{"compound": "bare, unpassivated (-111) surface of the monoclinic polymorph of HfO2", "system": "F atom (in F5Mo; bonded to Mo; one of 3 alike) of reacted MoF6 (split into F5Mo (on Hf and O) and F (on Hf)), coverage 0.76 per nm²", "method": "PBEsol ΔSCF on r²SCAN+rVV10 geometries", "remark": "not checked against measurements; other products may be lower; less sure, as electrons probably drifted into a level that the hole pulls down", "E_B(F 1s) − E_B(F 1s, F bonded to Mo in MoF6 gas) [eV]": -2.79}
{"compound": "sapphire (Al2O3)", "system": "F_O-H_i, charge -2, atom: F with 2 Al at 1.71 to 1.83 Å and 1 O at 2.22 Å, part of the defect", "method": "PBEsol ΔSCF on r²SCAN geometries", "remark": "such values missed their lab check, which had only other elements", "F 1s BE shift referenced to the fluorine-on-oxygen defect with charge +1 [eV]": -3.38}
{"compound": "Ru(0001), with a quarter layer of O in hcp hollows (2×2)", "system": "F atom (bonded to C; one of 6 alike) of intact adsorbed hexafluorobutadiene, coverage 0.99 per nm²", "method": "RPBE ΔSCF on r²SCAN+rVV10 geometries", "remark": "not checked against measurements; at best metastable, as a reacted form is lower; a bond of the surface opens", "F 1s BE shift (adsorbate-free surface's work function added, ref. C-bound F in C4F6 gas, 1.31 Å from its non-H neighbor) [eV]": -4.24}
{"compound": "(110) surface of molybdenum with a 2×1 superstructure of oxygen in threefold hollows at half-monolayer coverage", "system": "F atom (in F3S; bonded to S; F-S 1.55 Å; one of 2 alike) of reacted SF6 (split into F3S (on O) and 3 × F (on Mo)), coverage 0.89 per nm²", "method": "RPBE ΔSCF on r²SCAN+rVV10 geometries", "remark": "not checked against measurements; other products may be lower", "chemical shift of the fluorine 1s binding energy relative to fluorine bonded to sulfur in SF6 vapour, corrected by adding the work function of the adsorbate-free surface [eV]": -2.53}
{"compound": "α-cristobalite SiO2(101) with 4.9 single silanols per nm²", "system": "F atom (bonded to Ta; F-Ta 1.84 Å) of intact adsorbed TaF5, coverage 0.61 per nm²", "method": "r²SCAN ΔSCF on r²SCAN+rVV10 geometries", "remark": "not checked against measurements", "F 1s core-electron binding energy shift (ΔCEBE) from F attached to Ta by a bond of 1.84 Å in gaseous TaF5 [eV]": -1.15, "initial-state part of the F 1s shift (relative to F bonded to Ta in gaseous TaF5, 1.84 Å from its heavy neighbour) [eV]": -0.43, "final-state (screening) part of the F 1s shift (relative to F bonded to Ta in gaseous TaF5, 1.84 Å from its heavy neighbour) [eV]": -0.72}
{"compound": "OH-terminated amorphous InGaZnO4 (6.9 OH nm⁻²)", "system": "F atom (bonded to In of the surface; F-surface In 2.09 Å) of reacted ClF3 (split into ClF2O (with O from the slab, on In) and F (on In)), coverage 0.86 per nm²", "method": "r²SCAN ΔSCF on r²SCAN+rVV10 geometries", "remark": "not checked against measurements; one small patch, and a learned potential made the glass; the surface is metastable, as it has a lower form; other products may be lower", "ΔBE(F 1s) relative to the site-averaged value for F bonded to Cl in gas-phase ClF3 [eV]": -5.39, "initial-state part of the F 1s shift (relative to F bonded to Cl in gaseous ClF3, the mean over its unlike such atoms) [eV]": -4.15, "final-state (screening) part of the F 1s shift (relative to F bonded to Cl in gaseous ClF3, the mean over its unlike such atoms) [eV]": -1.24}
{"compound": "bare, unpassivated (110) RuAl", "system": "F atom (bonded to Si, and to Al of the surface; one of 2 alike) of intact adsorbed SiF4, coverage 1.00 per nm²", "method": "PBEsol ΔSCF on r²SCAN+rVV10 geometries", "remark": "not checked against measurements; partly dissociated, with a bond stretched by over 18%; at best metastable, as a reacted form is lower", "chemical shift of the fluorine 1s binding energy relative to fluorine bonded to silicon in SiF4 vapour, corrected by adding the work function of the adsorbate-free surface [eV]": -4.89}
{"compound": "bare, unpassivated (110) NiAl", "system": "F atom (bonded to Al of the surface) of reacted NF3 (split into N (on Al and Ni) and 3 × F (on Al)), coverage 1.08 per nm²", "method": "RPBE ΔSCF on r²SCAN+rVV10 geometries", "remark": "not checked against measurements; other products may be lower", "chemical shift of the fluorine 1s binding energy relative to fluorine bonded to nitrogen in NF3 vapour, corrected by adding the work function of the adsorbate-free surface [eV]": -6.48}
{"compound": "amorphous Si3N4 with 4.3 NH2 and 4.3 NH per nm²", "system": "F atom (bonded to Si of the surface; F-surface Si 1.65 Å) of reacted XeF2 (split into Xe (with no bond to the surface) and 2 × F (on Si)), coverage 0.86 per nm²", "method": "r²SCAN ΔSCF on r²SCAN+rVV10 geometries", "remark": "not checked against measurements; one small patch, and a learned potential made the glass; the surface is metastable, as it has a lower form; other products may be lower", "E_B(F 1s) − E_B(F 1s, F bonded to Xe in XeF2 gas) [eV]": -2.20, "initial-state F 1s chemical shift referenced to Xe-bonded F in the free XeF2 molecule [eV]": -1.67, "final-state effect on the F 1s core-electron binding energy shift from F bonded to Xe in gaseous XeF2 [eV]": -0.53}
{"compound": "H–Si(100)(2×1) with one Si–H bond per dimer atom", "system": "F atom (in C4F5; bonded to C; F-C 1.31 Å; one of 4 alike) of reacted hexafluorobutadiene (split into C4F5 (on Si) and F (on Si)), coverage 0.85 per nm²", "method": "r²SCAN ΔSCF on r²SCAN+rVV10 geometries", "remark": "not checked against measurements; other products may be lower", "F 1s core-electron binding energy shift (ΔCEBE) from F attached to C by a bond of 1.31 Å in gaseous C4F6 [eV]": -1.91, "initial-state part of the F 1s shift (relative to F bonded to C in gaseous C4F6, 1.31 Å from its heavy neighbour) [eV]": -0.60, "final-state (screening) part of the F 1s shift (relative to F bonded to C in gaseous C4F6, 1.31 Å from its heavy neighbour) [eV]": -1.31}
{"compound": "bare C54-phase TiSi2(001)", "system": "F atom (bonded to B) of intact adsorbed BF3, coverage 0.64 per nm²", "method": "r²SCAN ΔSCF on r²SCAN+rVV10 geometries", "remark": "not checked against measurements; the thin slab distorts; the surface is metastable, as it has a lower form", "chemical shift of the fluorine 1s binding energy relative to fluorine bonded to boron in BF3 vapour, corrected by adding the work function of the adsorbate-free surface [eV]": -4.88, "F 1s initial-state shift vs. B-bound F in BF3(g), adsorbate-free surface work function added [eV]": -2.04, "final-state relaxation contribution to the F 1s chemical shift from fluorine bonded to boron in the free BF3 molecule, vacuum-referenced by adding the adsorbate-free surface's work function [eV]": -2.84}
{"compound": "bare, unpassivated (-111) surface of the monoclinic polymorph of ZrO2", "system": "F atom (in F5W; bonded to W, and to Zr of the surface; F-W 2.08 Å, F-surface Zr 2.14 Å) of reacted WF6 (split into F5W (on O and Zr) and F (on Zr)), coverage 0.75 per nm²", "method": "PBEsol ΔSCF on r²SCAN+rVV10 geometries", "remark": "not checked against measurements; other products may be lower", "E_B(F 1s) − E_B(F 1s, F bonded to W in WF6 gas) [eV]": -3.33}
{"compound": "bare, unpassivated (100) MgO", "system": "F atom (bonded to Mg of the surface) of reacted CF2 (split into CO (with O from the slab, on Mg) and 2 × F (on Mg)), coverage 0.71 per nm²", "method": "PBEsol ΔSCF on r²SCAN+rVV10 geometries", "remark": "not checked against measurements; other products may be lower", "E_B(F 1s) − E_B(F 1s, F bonded to C in CF2 gas) [eV]": -8.52}
{"compound": "(111) face of TiN with a full O adlayer, one-third H-capped, occupying the positions of the missing next N layer", "system": "F atom (bonded to Ti of the surface) of reacted ClF3 (split into Cl (on Ti), 2 × F (on Ti) and HF (with H from the slab, with no bond to the surface)), coverage 1.08 per nm²", "method": "r²SCAN ΔSCF on r²SCAN+rVV10 geometries", "remark": "not checked against measurements; an idealized termination; other products may be lower", "F 1s binding energy shift relative to the average over inequivalent F atoms bonded to Cl in gas-phase ClF3, with the adsorbate-free surface's work function added [eV]": -5.84, "initial-state part of the F 1s shift (relative to F bonded to Cl in gaseous ClF3, the mean over its unlike such atoms, after adding the adsorbate-free surface's work function) [eV]": -3.38, "final-state (screening) part of the F 1s shift (relative to F bonded to Cl in gaseous ClF3, the mean over its unlike such atoms, after adding the adsorbate-free surface's work function) [eV]": -2.46}
{"compound": "adsorbate-free Co (0001) facet", "system": "F atom (bonded to 3 Co of the surface; one of 2 alike) of reacted SF6 (split into F4S (on Co) and 2 × F (on Co)), coverage 1.19 per nm²", "method": "RPBE ΔSCF on r²SCAN+rVV10 geometries", "remark": "not checked against measurements; other products may be lower", "chemical shift of the fluorine 1s binding energy relative to fluorine bonded to sulfur in SF6 vapour, corrected by adding the work function of the adsorbate-free surface [eV]": -6.04}